## monoclinic PtNiP₄ (P2₁/c), element: Pt
HSE06, harmonic results
per-axis RMS thermal displacement of Pt atoms at 298 K from HSE06: 0.047 Å